Hf5Zr3Si8 [C2]; RPBE; density of states within about 0.4 eV of the Fermi level 0.319 states/eV per atom
VW₃Ge₄Si₄ [Imm2], under 7.5 GPa; RPBE; density of states within about 0.4 eV of the Fermi level 0.273 states/eV per atom
LaYRh₆Sn₄ [P6/mmm]; rev-vdW-DF2 (remark: doubtful); density of states within about 0.4 eV of the Fermi level 0.395 states/eV per atom
PdSe [P4₂/m], uniaxial strain ∥ [100]: +2%; DFT-LDA; density of states within about 0.4 eV of the Fermi level 0.229 states/eV per atom
ZrTi₇N₄ [Amm2]; GGA-PBE; density of states within about 0.4 eV of the Fermi level 0.534 states/eV per atom
TaNbW₂Se₈ [Pmm2], -3.6% (010) biaxial strain, out-of-plane dimension fixed; r²SCAN+D3(BJ); density of states within about 0.4 eV of the Fermi level 0.361 states/eV per atom; energy relative to the unstrained cell 42.95 meV/atom; mean in-plane stress, positive in tension -9.395 GPa
ZrTi₉Ge₆ [Amm2], biaxially strained by +0.8% in the (010) plane; GGA-PBE; density of states within about 0.4 eV of the Fermi level 0.772 states/eV per atom; energy relative to the unstrained cell 1.625 meV/atom; mean in-plane stress, positive in tension 1.900 GPa
NbW₃S₂Se₆ [Cm], biaxially strained by +0.8% in the (001) plane; PBE+D3(BJ) (remark: doubtful: the average over energy may be far from the value at the Fermi level itself, and can even change the other way); density of states within about 0.4 eV of the Fermi level 0.270 states/eV per atom